First-principles data

1. indium orthoniobate [C2/m, monoclinic], Cd_In center, 1 in 6: r2SCAN+rVV10 (remark: doubtful: it includes the strain energy of another functional's geometry) substitutional energy 3.49 eV
2. Sr2SnSe4 [Ama2], Bi substituting for Se (4-fold site), 1 in 16: WC (remark: doubtful: it includes the strain energy of another functional's geometry) substitutional energy 2.64 eV
3. tialite (dialuminium titanium pentaoxide), Se_O center (next to 2 Al and 1 Ti), 1 in 30: SevenNet-l3i5 (machine-learned potential) substitutional energy 5.45 eV
4. Ga3InTe3Se [P3m1, trigonal], Hg_Ga center (site 1 of 3), 1 in 12: OFR2 (remark: doubtful: it includes the strain energy of another functional's geometry) substitutional energy 1.09 eV
5. PtZnCaGe2 [I-4m2, tetragonal], Sc_Ca center, 1 in 5: GGA-PBEsol substitutional energy 0.26 eV
6. Pt3S2Se2Te2 [P3m1, trigonal], P_S center (site 2 of 2), 1 in 8: rVV10 substitutional energy 0.23 eV
7. W4Nb5 [I4/mmm, tetragonal], Zr_Nb center (8-fold site), 1 in 15: r2SCAN+SOC substitutional energy 0.58 eV
8. Ti8CN4 [P-4m2, tetragonal], Sn_Ti center (site 1 of 4), 1 in 16: r²SCAN substitutional energy 5.35 eV
9. hexagonal digallium trisulfide, Na_Ga center (site 2 of 2), 1 in 12: PET-OMat-S+D3(BJ) (machine-learned potential) substitutional energy 0.59 eV
10. Ba2GeAs2 [P21/c], In substituting for Ge, 1 in 8: HSE (remark: doubtful: it includes the strain energy of another functional's geometry) substitutional energy 0.43 eV
11. Ti5Te4 [I4/m, tetragonal], Pt_Ti center (12-fold site), 1 in 15: HSE substitutional energy -0.13 eV
12. Ge2Si3C2 [R3m, rhombohedral], As_Ge center (site 1 of 4), 1 in 12: GGA-PBEsol (remark: doubtful: it relaxed to a cell whose proportions differ from the given one's by over 8%) substitutional energy -0.13 eV
13. IrNb [P4/mmm, tetragonal], Sn_Ir center, 1 in 16: GGA-PBEsol (remark: doubtful) substitutional energy 0.53 eV
14. Cd2Zn4S3Se3 [Pm], In substituting for Zn (site 1 of 4), 1 in 8: GGA-PBEsol substitutional energy 1.36 eV
15. Pb4Se3Te [P4/mmm, tetragonal], Bi_Te center, 1 in 4: optB88-vdW (remark: doubtful: it includes the strain energy of another functional's geometry) substitutional energy 1.61 eV
16. Ta2PdS6 [C2/m], Cl substituting for S (site 2 of 3), 1 in 18: HSE06+D3(BJ) substitutional energy 0.26 eV
17. Fr2AsCl5 [I4mm, tetragonal], Br_Cl center (site 2 of 2), 1 in 20: r²SCAN (remark: doubtful: the cell isn't fully relaxed) substitutional energy 0.29 eV
18. AlLuB2O6 [R-3, rhombohedral], Zn_Al center, 1 in 4: PET-OMat-S (machine-learned potential) substitutional energy 5.50 eV
19. WC-type zirconium monotelluride, In_Zr center, 1 in 18: r²SCAN substitutional energy 2.96 eV
20. SrAg6Sn2 [P4/mmm], Cu substituting for Ag (14-fold site), 1 in 24: GGA-PBEsol substitutional energy 0.24 eV
21. SnCo2La5 [Fmmm, orthorhombic], Mn_Co center, 1 in 8: PET-OMat-S (machine-learned potential) substitutional energy 0.74 eV
22. In6PAs2Sb3 [P1], Sn substituting for In (site 5 of 6), 1 in 12: HSE (remark: doubtful) substitutional energy 0.76 eV
23. A15 Cr3Ge, Cu_Ge center, 1 in 8: r²SCAN substitutional energy 1.27 eV
24. AlCo2Si2 [P-3m1, trigonal], Mo_Co center, 1 in 12: r²SCAN substitutional energy 2.60 eV
25. alpha-gallium mononitride, substitutional vanadium impurity at the Ga site, 1 in 24: LDA (remark: doubtful: it includes the strain energy of another functional's geometry) substitutional energy 0.79 eV
26. Sn3Ge5Si4 [Cm, monoclinic], Sb_Sn center (next to 3 Ge and 1 Sn), 1 in 9: AM05 (remark: doubtful: it includes the strain energy of another functional's geometry) substitutional energy 0.29 eV
27. HfCo2Si2 [I4/mmm, tetragonal], Al_Si center, 1 in 10: r²SCAN substitutional energy 1.10 eV
28. ScSiSe3, Ge substituting for Si in a sheet, 1 in 8: r2SCAN+D3(BJ) substitutional energy 0.53 eV
29. Ti2Al2GeO9 [C2/m, monoclinic], H_O center (site 3 of 7), 1 in 18: r²SCAN substitutional energy 3.77 eV
30. InSb2O4Br [P4/mmm], Cl substituting for Br, 1 in 4: SOGGA (remark: doubtful: it includes the strain energy of another functional's geometry) substitutional energy -0.19 eV
31. hafnium germanate [P-421m, tetragonal], Sb_Ge center, 1 in 4: rev-vdW-DF2 (remark: doubtful: it includes the strain energy of another functional's geometry) substitutional energy 2.10 eV
32. δ′-niobium(III) nitride, Pd_Nb center, 1 in 18: GGA-PBEsol substitutional energy 3.95 eV